Calculated properties

- Mn₄CoAl₅ in P4/mmm, #123, (110) surface, 7.8 Å slab: DFT-PBEsol magnetic moment 1.03 μB/atom
- K₂IrO₄ in C2/m, #12, (001) surface, 11.6 Å slab: DFT (LDA) computed band-gap energy 0.00 eV
- BaAg₂GaSn in P4/nmm, #129, (100) surface, 9.5 Å slab: vdW-DF3-opt2 computed band-gap energy 0.00 eV
- Ru3Ge7 in Im-3m, neutral Ru vacancy, 40-atom cell, Ge-rich: SCAN (remark: doubtful: it includes the strain energy of another functional's geometry) formation energy 1.13 eV
- CoPt₂ in I4₁/amd, #141: DFT-HSE06 (remark: doubtful: it includes the strain energy of another functional's geometry) ΔH_f -0.43 eV/atom
- PdAuCu₂Sn₂ in Imma, #74: DFT-PBEsol volume per atom 17.1 Å³ per atom
- Pd₂Sb in Cc, #9, Bi(Sb) defect (9-fold site), on 1 of 12 sublattice sites: DFT-r2SCAN substitution energy 0.76 eV
- FePt2 in I4/mmm, (101) surface, 13.2 Å film: rVV10 magnetic moment 1.21 μB/atom
- Ca₃IrSn₃ in P1̄, #2, neutral Nᵢ defect, simulation box of 28 atoms: DFT (LDA) average DOS within approximately ±0.4 eV of the Fermi level 0.452 states/eV per atom
- Rb2MnF5 in P4/mmm, Co substituting for Mn, 1 in 4: DFT-PBEsol (remark: doubtful: the moment doesn't fit the electron count, so bands are partly filled on this k-mesh) net μ_spin per cell 0.710 μB, maximum site-projected spin moment 3.258 μB
- TiMo₂S₃Se₃ in Cm, #8, two-dimensional structure, thickness 1 layer: HSE06+D3 (remark: doubtful) E_vac − E_CBM 5.44 eV
- BaIn₂Po₄ in I422, #97: DFT (LDA) volume per atom 37.6 Å³ per atom
- Ru₂ZnAl₃ in P4/mmm, #123, (101) surface, 11.7 Å slab: TM average DOS within approximately ±0.2 eV of the Fermi level 0.320 states/eV per atom
- Sc₂Zn in I4/mmm, #139, (100) surface, 9.8 Å slab: DFT-PBEsol average DOS within approximately ±0.2 eV of the Fermi level 1.350 states/eV per atom
- SrMn₂C₂ in I4/mmm, #139, (100) surface, 5.3 Å slab: DFT-r2SCAN (remark: doubtful) WF 3.72 eV
- fergusonite GdNbO₄, (010) surface, 5.5 Å slab: PBEsol+SOC magnetic moment 1.16 μB/atom
- Mg₅In in Amm2, #38, (100) surface, 8.1 Å slab: TM (remark: doubtful) average DOS within approximately ±0.2 eV of the Fermi level 0.368 states/eV per atom
- KLi₂Sb in Pmmn, #59, (100) surface, 14.2 Å slab: DFT-HSE06 surface formation energy 0.51 J m-2
- Rb₂LiAsO₄ in Cmc2₁, #36, F(O) defect (site 3 of 3), on 1 of 24 sublattice sites: DFT-r2SCAN (remark: doubtful: the cell isn't fully relaxed) net μ_spin per cell 1 μB, maximum site-projected spin moment 0.200 μB
- PtS₂ in R3̄m, #166: HSE06+D3 lattice parameter a 3.523 Å, unit-cell edge length c 32.27 Å, ρ 7.447 g cm⁻³, avg. NN distance r_NN 2.369 Å, average layer spacing d_avg 5.378 Å [lab value: PtS2 (hexagonal, P-3m1): density = 7.66 g/cm³ (powder)]
- Cs₂PdH₂ in Pnnm, #58, neutral V(H) defect, simulation box of 30 atoms: DFT-PBEsol (remark: doubtful: the result may have an error that comes from the set-up or the analysis) maximum site-projected spin moment 0.041 μB
- TaTi₅Fe₂ in P4̄m2, #115: r2SCAN-L (remark: doubtful: it includes the strain energy of another functional's geometry) ΔH_f 0.02 eV/atom
- ZrSSe in P2/m, sheet, 1 layer: HSE06+D3 computed lowest direct band-gap energy E_dir 1.456 eV
- HfZr₃NbN₅ in I4mm, #107, (110) surface, 9.0 Å slab: DFT-HSE06 WF 2.14 eV
- ThCd₂ in P6/mmm, #191, (101̄1) surface, 13.3 Å slab: DFT-HSE06 WF 3.60 eV
- Ca₂PbBr₆ in C2/m, #12: DFT (LDA) directionally averaged hole effective mass (harmonic mean) 1.609 m_e
- TiTa₆W₅ in Immm, #71: PET-OMat-S (machine-learned potential) ΔH_f -0.07 eV/atom
- ordered Ge₀.₅₆₂₅Si₀.₄₃₇₅ in Pmm2, #25, neutral V(Si) defect (site 4 of 7), simulation box of 32 atoms: DFT-r2SCAN average outward movement of the atoms coordinating the defect site -0.159 Å, maximum host-atom displacement 1.152 Å
- Sr₂CaNbO₆ in P2₁/c, #14, neutral V(O) defect (site 2 of 3), relative to the pure elements, supercell of 40 atoms: SevenNet-0 (machine-learned potential) formation energy -0.99 eV
- CuAl₈ in I4/mmm, #139, (110) surface, 11.9 Å slab: DFT-HSE06 computed band-gap energy 0.00 eV
- MgZnS2 in P-4m2, In substituting for Zn, 1 in 8: DFT-r2SCAN net μ_spin per cell 0.995 μB, maximum site-projected spin moment 0.255 μB
- RbMgBi in P4/nmm, #129, (100) surface, 12.4 Å slab: HISS E_vac − E_CBM 2.74 eV